Simulation summary

HSE06 hybrid DFT predicts that fluorine replacing oxygen (FO) in baddeleyite-type HfO<sub>2</sub> (charge 0, spin 1/2, on the O site with 3 Hf at a mean 2.08 Å, about C1 symmetry, nucleus: Hf with 6 O at 2.07 to 2.27 Å and 1 F at 2.21 Å, with the most spin) (remark: hardly checked against measurements for such a metal; the orbital term is left out, and may be large; the isotropic part lacks core polarization) has a ¹⁷⁷Hf A-tensor eigenvalue of smallest magnitude of 2.21 MHz, a hafnium-177 hyperfine interaction tensor eigenvalue with the middle absolute value of -15.8 MHz and a ¹⁷⁷Hf A-tensor eigenvalue of largest magnitude of -23.4 MHz.